pyrochlore La2Hf2O7 in Fd-3m, O interstitial (O(i)), in the growth environment that most promotes this defect
functional: r2SCAN with HSE06 band edges
remark: further charges may be stable
formation energy with Fermi level in mid gap: -0.78 eV

orthorhombic perovskite PrInO3, In antisite on the Pr site, at the allowed chemical potentials that minimize its formation energy
functional: r2SCAN with HSE06 band edges
remark: further charges may be stable
formation energy with Fermi level in mid gap: 0.86 eV

wadsleyite (Mg2SiO4), vacant O site (Va(O)), Wyck. 4e, frac. coords 0 0.25 0.78, defect's lowest-energy growth limit
functional: r2SCAN with HSE06 band edges
remark: further charges may be stable
formation energy with Fermi level in mid gap: 1.79 eV

BaTe in P63/mmc, substitutional Sr impurity at the Ba site (Sr(Ba)), in the growth environment that most promotes this defect
functional: r2SCAN+rVV10 with HSE06 band edges
formation energy with Fermi level in mid gap: 0.24 eV